DFT results

Task: estimate the r2SCAN meta-GGA result for MgHfPdAg (F-43m).
Answer: interband ε2 (3 eV) 8.8 and interband ε2 (5 eV) 6.6

Q: What does r2SCAN+rVV10 give for La6BiSe5 (C2/m)?
A: The interband ε2 (0.5 eV) is 44, the interband ε2 (0.75 eV) is 11, the interband ε2 (1 eV) is 5.0, the interband ε2 (1.25 eV) is 2.8, the interband ε2 (1.5 eV) is 2.4 and the interband ε2 (2 eV) is 2.5.

Task: estimate the r2SCAN meta-GGA result for Pd3PtSi2 (Pmc2_1).
Answer: interband ε2 (3 eV) 13 and interband ε2 (5 eV) 7.7

Task: estimate the r2SCAN meta-GGA result for NdPt2 (Fd-3m).
Answer: interband ε2 (0.5 eV) 51, interband ε2 (0.75 eV) 60, interband ε2 (1 eV) 55, interband ε2 (1.25 eV) 28, interband ε2 (1.5 eV) 30 and interband ε2 (2 eV) 32

Task: estimate the r2SCAN meta-GGA result for Ca3Cd2In (Cmmm).
Answer: interband ε2 (0.5 eV) 43, interband ε2 (0.75 eV) 15, interband ε2 (1 eV) 8.4, interband ε2 (1.25 eV) 6.1, interband ε2 (1.5 eV) 5.8 and interband ε2 (2 eV) 12

Q: What does r2SCAN meta-GGA give for Tm3Pt2Ga9 (Immm)?
A: The interband ε2 (0.5 eV) is 34, the interband ε2 (0.75 eV) is 27, the interband ε2 (1 eV) is 32, the interband ε2 (1.25 eV) is 32, the interband ε2 (1.5 eV) is 29 and the interband ε2 (2 eV) is 25.

Task: estimate the r2SCAN meta-GGA result for Nb2NiIr (P4/mmm).
Answer: interband ε2 (0.5 eV) 62, interband ε2 (0.75 eV) 41, interband ε2 (1 eV) 34, interband ε2 (1.25 eV) 33, interband ε2 (1.5 eV) 35 and interband ε2 (2 eV) 36

Task: estimate the r2SCAN meta-GGA result for Mg2ZrIn5 (I4/mmm).
Answer: interband ε2 (3 eV) 13 and interband ε2 (5 eV) 3.4

Q: What does r2SCAN meta-GGA give for CaNiGe3 (Cmmm)?
A: The interband ε2 (0.5 eV) is 47, the interband ε2 (0.75 eV) is 26, the interband ε2 (1 eV) is 23, the interband ε2 (1.25 eV) is 19, the interband ε2 (1.5 eV) is 16 and the interband ε2 (2 eV) is 14.

Q: What does r2SCAN meta-GGA give for Zr2Ni3Si (P6_3/mmc)?
A: The interband ε2 (0.5 eV) is 85, the interband ε2 (0.75 eV) is 62, the interband ε2 (1 eV) is 50, the interband ε2 (1.25 eV) is 29, the interband ε2 (1.5 eV) is 31 and the interband ε2 (2 eV) is 27.

Q: What does r2SCAN+rVV10 give for ICl5 (Pm)?
A: The interband ε2 (0.5 eV) is 8.4, the interband ε2 (0.75 eV) is 8.3, the interband ε2 (1 eV) is 5.5, the interband ε2 (1.25 eV) is 2.4, the interband ε2 (1.5 eV) is 2.4 and the interband ε2 (2 eV) is 1.9.

Task: estimate the r2SCAN meta-GGA result for LaTiAlGe2 (I-4m2).
Answer: interband ε2 (3 eV) 15 and interband ε2 (5 eV) 12

Q: What does r2SCAN meta-GGA give for Ca6CuAg5 (Cmmm)?
A: The interband ε2 (0.5 eV) is 2.4, the interband ε2 (0.75 eV) is 2.0, the interband ε2 (1 eV) is 3.0, the interband ε2 (1.25 eV) is 4.9, the interband ε2 (1.5 eV) is 6.6 and the interband ε2 (2 eV) is 7.7.

Q: What does r2SCAN meta-GGA give for Y6Cu5 (Immm)?
A: The interband ε2 (0.5 eV) is 102, the interband ε2 (0.75 eV) is 52, the interband ε2 (1 eV) is 30, the interband ε2 (1.25 eV) is 19, the interband ε2 (1.5 eV) is 12 and the interband ε2 (2 eV) is 8.2.

Q: What does r2SCAN meta-GGA give for Ce2NbReN6 (P21/c)?
A: The interband ε2 (3 eV) is 12 and the interband ε2 (5 eV) is 7.6.

Task: estimate the r2SCAN meta-GGA result for La2ZnSi (Imm2).
Answer: interband ε2 (3 eV) 13 and interband ε2 (5 eV) 8.2